Within PBEsol (partly with r2SCAN force constants) + T-matrix and Boltzmann transport, a Br_C center in beta-silicon carbide (charge state +3, free-carrier scattering neglected, defect concentration 1 × 10²⁰ cm⁻³) (remark: the same calculation in r2SCAN missed its lab check on dopants that give free carriers; the defect's scattering is probably a little low; from a small supercell, whose images affect the defect strongly) is found to have a mean phonon-defect scattering rate at 2 THz (force-constant perturbation only) of 0.13 ns⁻¹, a mean phonon-defect scattering rate at 3 THz (force-constant perturbation only) of 0.74 ns⁻¹, a mean phonon-defect scattering rate at 4 THz (force-constant perturbation only) of 3.0 ns⁻¹, a mean phonon-defect scattering rate at 6 THz (force-constant perturbation only) of 54 ns⁻¹, a mean phonon-defect scattering rate at 8 THz (force-constant perturbation only) of 150 ns⁻¹ and a mean phonon-defect scattering rate at 12 THz (force-constant perturbation only) of 81 ns⁻¹.
P on Mg's site in MgO (Fm-3m) (charge +3, no free-carrier scattering, 1e20 defects/cm³) was studied in HSE06 (partly with r2SCAN force constants) + T-matrix and Boltzmann transport (remark: the same calculation in r2SCAN missed its lab check on dopants that give free carriers; the defect's scattering is probably a little low), where its mean phonon-defect scattering rate at 2 THz (force-constant perturbation only) equals 0.94 ns⁻¹, its mean phonon-defect scattering rate at 3 THz (force-constant perturbation only) equals 3.9 ns⁻¹, its mean phonon-defect scattering rate at 4 THz (force-constant perturbation only) equals 12 ns⁻¹, its mean phonon-defect scattering rate at 6 THz (force-constant perturbation only) equals 120 ns⁻¹, its mean phonon-defect scattering rate at 8 THz (force-constant perturbation only) equals 130 ns⁻¹ and its mean phonon-defect scattering rate at 12 THz (force-constant perturbation only) equals 200 ns⁻¹.